First-principles data

When Th5SnSi2 (I4/mcm) is calculated with r2SCAN, the volume is 28 Å³/atom.
When BeCuF₄ (C2/c) is calculated with r2SCAN+U, the volume is 11 Å³/atom.